Computed values

(001) SnF4 surface, top Sn atom (originally bonded to 6 F) carrying 2 OH (the surface has 2 F fewer), A = 1.65 nm² per surface cell
functional: r²SCAN+rVV10
atomic charge of Sn from Bader analysis: 2.80 e
total net charge on the ligands (Bader): -1.23 e
outward atomic displacement of Sn: 0.04 angstrom
shortest surface bond of the Sn atom: 2.04 angstrom
remaining back-bond count of the Sn atom to the surface: 2